DFT results

At the PBEsol level, Bi substituting for Ni in Ni2GeO4 (Fd-3m) (1 in 8) shows a net spin moment of the cell of 13 μB and a largest spin moment on one atom of 1.543 μB. At the BEEF-vdW level, PtIrCu2Al6 (Cm, #8) shows a density of states within about 0.4 eV of the Fermi level of 0.207 states/eV per atom.